Q: What does HSEsol give for the (001) face of rocksalt PbS (6.0 Å thick layer)?
A: The electron affinity is 2.7 eV.
When PbS (Fm-3m) is measured, the electron affinity is 4.6 eV (300 K).

Q: What does DFT-LDA give for an isolated sheet of Ge4NF4Cl (Cm) (1 monolayer) (remark: doubtful)?
A: The electron affinity is 2.3 eV.